Computed values

Within DFT (r2SCAN), Hf-site La paired with O-site F (LaHf–FO) in baddeleyite-type HfO2 (charge state -2, at the O site coordinated by 3 Hf at 2.04–2.14 Å) is found to have a ⟨q_Bader⟩ over 2 O atoms at 3.8 Å from the defect centre of -1.33 e and a Bader partial charge q on one hafnium atom lying 4.0 Å from the defect center of 2.53 e.
One impact of a neutral 25 eV Kr atom on bare Mo(110) (incident along the normal, on a line that passes 0.87 Å from Mo at the top and 0.84 Å from Mo 2.1 Å below the top, slab at 0 K) was studied in r2SCAN molecular dynamics (remark: one trajectory, not a mean), where its Kr projectile depth at deepest penetration (from the topmost host atom, positive downward) equals -0.99 angstrom, its closest approach d_min of the incident particle to any Mo atom equals 1.76 angstrom and its maximum recoil energy of any Mo target atom equals 11.57 eV.
Ga-site Cu (CuGa) in GaSb (lowest-energy configuration for each charge state) was studied in hybrid DFT (HSE06) (remark: not checked against measurements), where its elastic dipole P at charge -2, Fermi level at the valence band maximum, with Pij = P δij (positive for expansion of the host) equals -2.3 eV.
Within r2SCAN+rVV10, Ti(NMe2)4 adsorbed on bare θ-TaN(0001), ending in Ta (adsorbed without dissociation, 1.12/nm²) (remark: this method missed its lab check; the program warned about an electronic state; the surface is metastable, as it has a lower form; at best metastable, as a reacted form is lower in r2SCAN+rVV10) is found to have an adsorption energy, defined as E(adsorbate/surface) − E(surface) − E(free adsorbate) of -3.83 eV.
The band of the wag of NH2 bonded to two Ru (2 modes per cell) at the reacting site after the step N2H4 → NH2* + NH2* (N2H4 dissociates at its N-N bond) on bare Ru(0001) (1.0 nm² cell) was studied in DFT-PBEsol (remark: such values missed their lab check in r2SCAN+rVV10; the product may have lower forms), where its harmonic vibrational frequency (intensity-weighted average) equals 686 cm⁻¹.
the reaction O2* → 2 O* on Ir(211) precovered with 1.6 hfac per nm² (1.82 nm² cell, hfac: hexafluoroacetylacetonate) was studied in optB88-vdW//rev-vdW-DF2 (remark: the same calculation in rev-vdW-DF2 missed its lab check on clean surfaces' barriers; the clean surface's value is doubtful; the clean surface's cell may differ in width), where its ΔEa,app (covered − clean), with gas-phase reference states equals -0.15 eV.
The reaction Se-Se + H2 → Se-H + H-Se of one molecule with one Se-Se bond in amorphous As2Se3 network (typical homopolar bond of 2.36 Å, target Se with 1 Se and 1 As neighbours, departing Se with 1 Se and 1 As neighbours, making 108° with the bond) was studied in transition-state theory on r2SCAN+rVV10 (remark: not checked against measurements; a learned potential made the glass; other bonds change too; no tunnelling or back reaction), where its base-10 logarithm of the ZPE-inclusive rate prefactor in s⁻¹ at 25 °C equals 12.5, its log10 rate coefficient (s⁻¹, molecule already at the bond, 400 °C) equals 5.1, its log₁₀ of the pseudo-first-order rate constant per bond in s⁻¹, in equilibrium with gas at 1 bar and 400 °C equals -5.0, its base-10 logarithm of the ZPE-inclusive rate prefactor in s⁻¹ at 400 °C equals 12.2, its log10 rate coefficient (s⁻¹, molecule already at the bond, 900 °C) equals 7.9 and its log₁₀ of the pseudo-first-order rate constant per bond in s⁻¹, in equilibrium with gas at 1 bar and 900 °C equals 0.0.
the reaction Al(CH3)3* → Al(CH3)2* + CH3* on Al-terminated Al3Ti(110) precovered with 17.1 Al per nm² (1.4 nm² cell) was studied in harmonic transition-state theory on rev-vdW-DF2 (remark: this method missed its lab check on clean surfaces' barriers; the surface itself rearranges), where its log₁₀ of the forward rate constant kf (s⁻¹) at 200 °C equals 11.5, its log₁₀ of the forward rate constant kf (s⁻¹) at 300 °C equals 11.8, its log₁₀ of the forward rate constant kf (s⁻¹) at 400 °C equals 12.0, its log10 of the reverse reaction rate per site in s⁻¹ at unit coverages and 300 °C equals 10.0 and its common logarithm of the reaction probability per molecule striking the surface from the gas at 300 °C equals -0.4.
the Ia-3 phase of In2O3 with iodine incorporated at 1.04% of its oxygen sites (4.8×10²⁰ dopants per cm³) (periodic dopants in the neutral charge state, lattice vectors of the r2SCAN-relaxed undoped host, spin-orbit effects omitted) was studied in DFT (r2SCAN) (remark: the same calculation in HSE06 missed its lab check), where its calculated carrier-induced bandgap shift at matched electron density (undoped host, uniform neutralising background) equals -0.009 eV, its optical gap widening in a charged cell of the undoped host with as many extra electrons and a uniform positive background equals 0.846 eV, its conductivity effective mass of the undoped host with an equal electron concentration in jellium equals 0.329 m_e and its unscreened plasma energy ħω_p of the undoped host at the same electron density in jellium equals 1.41 eV.
The etch step (*O)3SiF + Cl(g) → (*O)2SiClF + *O• (Cl• breaking the Si-O back bond, from the Si side) on amorphous SiO2 with 4.1 F per nm² (at a site where one Si atom starts bonded to F at 1.56, O at 1.61, O at 1.62, O at 1.63 Å, 1.45 nm² cell) was studied in HSE06-D3(BJ)//r2SCAN+rVV10 with a ωB97M-V cluster correction (remark: r2SCAN+rVV10 missed its lab check on barriers; one patch of a glass that a learned potential made; one site of one small amorphous model; semilocal DFT tends to lower or remove radicals' barriers; the surface is metastable, as it has a lower form; without the halogen atom's spin-orbit coupling), where its energy of the transition state relative to the isolated reactants equals 1.13 eV.
A N-site vacancy paired with Ga-site Mn (VN–MnGa) in GaN (charge +1, spin 2, about Cs symmetry, nucleus: Ga with 4 N at 1.94 to 1.96 Å, 3.13 Å from the atom with the most spin, mean of 2 alike) was studied in r2SCAN on HSE06 geometries (remark: the isotropic part lacks core polarization; in a test radical the isotropic part was over 25% off the all-electron value), where its Fermi contact term for ⁶⁹Ga equals 19.1 MHz and its axial hyperfine coupling constant b of ⁶⁹Ga (with A∥ = a + 2b) equals 1.16 MHz.
The O atom (of those within 4 Å) whose 1s level changes most at an O vacancy holding one H (charge +1) in amorphous In-Ga-Zn oxide (In:Ga:Zn = 3:1:2) was studied in HSE06 on r2SCAN geometries (remark: such values missed their lab check; a learned potential made the glass; some sites aren't minima in HSE06; some sites include a lasting rearrangement of the glass), where its absolute value of C_Q(¹⁷O), averaged over 21 sites equals 4.13 MHz, its smallest absolute ¹⁷O quadrupole coupling constant C_Q among 21 sites equals 1.24 MHz, its maximum magnitude of the ¹⁷O quadrupolar coupling constant C_Q over 21 sites equals 5.86 MHz and its site-to-site variation in the absolute ¹⁷O quadrupole coupling constant C_Q (1σ, 21 sites) equals 1.18 MHz.
The reaction Hf-O + NH3 → Hf-NH2 + H-O of one molecule with one Hf-O bond in amorphous HfAl2O5 network (for one 3.89 Å bond chosen for a low-energy transition state, attacked Hf bonded to 6 O, leaving O bonded to 1 Al and 2 Hf at 64°, 67° and 134° to that bond) was studied in rev-vdW-DF2 on r2SCAN+rVV10 geometries (remark: barely checked against measurements; a learned potential made the glass; other bonds change too; probably about 0.2 eV too low, to judge by coupled cluster on molecules; the search is unsure in glasses with a metal; the attacked bond doesn't fully break; a higher saddle may lie on the way; counted from a lower form of the glass), where its relative TS energy ΔETS (w.r.t. the gas-phase reactant and guest-free glass) equals 0.03 eV.
An O atom (bonded to 3 Ga; 2.70 Å from the defect) at an O vacancy holding two H (charge +2; as one H on metal and a hydroxyl; the missing O was bonded to 2 Ga and 1 Zn; nearest metals Zn at 1.7 Å, Ga at 1.8 Å, Ga at 3.1 Å, Ga at 3.3 Å and Ga at 3.3 Å) in amorphous gallium zinc oxide with an atomic Ga:Zn ratio of 2:1 was studied in HSE06 on r2SCAN geometries (remark: such values missed their lab check; a learned potential made the glass; includes a lasting rearrangement of the glass), where its C_Q(¹⁷O) equals 6.54 MHz.
Pd in an interstitial position (Pd_i) in InAlP2 (No. 115) was studied in DFT (r2SCAN), where its palladium Bader net charge at a total defect charge of +1 equals -0.28 e and its palladium Bader net charge at a total defect charge of 0 equals -0.31 e.
Within HSE06 on r2SCAN geometries, an O atom (bonded to 2 In and 1 Ga at 1.85 to 2.16 Å) in amorphous In-Ga oxide (In:Ga = 3:1) (defect-free, quenched sample 6) (remark: such values missed their lab check; a learned potential made the glass) is found to have a C_Q(¹⁷O) of 5.32 MHz.
Within DFT-PBEsol, the band of the antisymmetric deformation of GeH3 bonded to Ge (mixed with the antisymmetric deformation of GeH3 bonded to Si; 2 modes per cell) at the reacting site after the step Ge2H6(g) → GeH3* + GeH3* (at the two atoms of one dimer (bare Si and bare Ge)) on otherwise H-covered Si(001)-2×1 (2.4 nm² cell) (remark: not checked against measurements; the product may have lower forms) is found to have an infrared intensity per cell for polarization perpendicular to the surface of 0.4 km/mol.
Within hybrid DFT (HSE06), Ga-on-As substitution close to the Al2O3/In0.5Ga0.5As(001) interface, In0.5Ga0.5As cation-terminated (in the In0.5Ga0.5As slab, 7.9 Å away from its lower cation-terminated (001) boundary with Al2O3 (interface no. 2), bonded neighbours 2 Ga and 2 In) (remark: one site in one model; one charge is only metastable; this method missed its lab check) is found to have a defect level above the In0.5Ga0.5As VBM for a change of charge from -1 to -2 with atoms frozen in the initial-state geometry of 1.00 eV, a reorganisation energy released in charge state -2 after vertical charge transition from -1 of 0.24 eV, a defect level above the In0.5Ga0.5As VBM for a change of charge from -2 to -1 with atoms frozen in the initial-state geometry of 0.54 eV, a reorganisation energy released in charge state -1 after vertical charge transition from -2 of 0.23 eV and a mass-weighted atomic displacement on charge capture or emission, ΔQ (-1/-2) of 3.6 amu^½ Å.
interstitial O at the Σ5 (310)[001] symmetric tilt grain boundary in θ-CuAl2 (solute coverage of 1.1 nm⁻²) was studied in LAK + Landauer transport (remark: the same calculation in r2SCAN missed its lab check on pure metals' clean boundaries; may include another fault beside the boundary; may not be converged), where its added area-specific resistance vs. the undoped boundary equals 0.162 fΩ m², its Sharvin-corrected specific resistance equals 0.686 fΩ m², its average electron reflection coefficient equals 38.4 % and its area-normalised Landauer conductance, G/A equals 0.5599 ×10¹⁵ S/m².
adsorbed H2 on the Al-terminated ZrAl3(110) slab in the D0₂₃ structure was studied in optB88-vdW//rev-vdW-DF2 (remark: the same calculation in rev-vdW-DF2 missed its lab check), where its energy of adsorption (negative = exothermic) equals -0.07 eV.
Within RPBE ΔSCF on r2SCAN+rVV10 geometries, a surface Rh atom (bonded to H and 9 Rh, and to N of the adsorbate; 0.1 Å above the adsorbate-free surface's top heavy atom) beside the adsorbed product of the step NH2* → NH* + H* (earlier: NH2 is adsorbed alone) on bare Rh(111) (coverage 1.01 per nm²) (remark: the product may have lower forms) is found to have an EB(Rh 3d5/2) (EF = 0, calibrated to one experimental line) of 307.17 eV and a Rh 3d5/2 chemical shift referenced to the substrate's own Rh 3d5/2 line of -0.05 eV.
wurtzite Al0.67Sc0.33N(0001) grown on Mo(110) and capped with Al(111), under short-circuit conditions (8 cation planes thick, ordered alloy with zigzag chains of the rarer cation, bcc Mo and fcc Al strained to fit the film, abrupt single-domain model, polarized away from the top interface) was studied in TASK on r2SCAN+rVV10 geometries (remark: not checked against measurements; an electrode reconstructed), where its out-of-plane E-field in the film (negative if depolarizing) equals 2.8 MV/cm.
Within HSE06 on r2SCAN geometries, an O atom (bonded to 4 In; 3.81 Å from the defect) at an O vacancy (charge +2; the missing O was bonded to 2 In and 1 Ga; nearest metals Ga at 2.6 Å, In at 2.6 Å, In at 2.8 Å, In at 3.2 Å and In at 3.4 Å) in amorphous indium gallium oxide with an atomic In:Ga ratio of 2:1 (remark: such values missed their lab check; a learned potential made the glass; includes a lasting rearrangement of the glass) is found to have a C_Q(¹⁷O) of -3.19 MHz.
the surface reaction CH3CCHCCH(ads) → CH2CCHCCH(ads) + H(ads) on ScSi(010) with mixed Sc/Si termination (c < a < b) was studied in r2SCAN+rVV10//rev-vdW-DF2 (remark: the same calculation in rev-vdW-DF2 missed its lab check), where its forward barrier Ea,fwd, referenced to the adsorbed reactant equals 0.84 eV.